MgZn3Se4 (P-43m, no. 215), substitutional Ru on the Zn site (RuZn), an ordered alloy
functional: r²SCAN
remark: the spin is unsure
no. of unpaired e⁻ (charge +2): 0.0
no. of unpaired e⁻ (charge +1): 1
no. of unpaired e⁻ (charge 0): 4
no. of unpaired e⁻ (charge -1): 3
local magnetic moment on the Ru atom in charge state +1, within its PAW sphere: 0.73 μB
local magnetic moment on the Ru atom in charge state 0, within its PAW sphere: 2.93 μB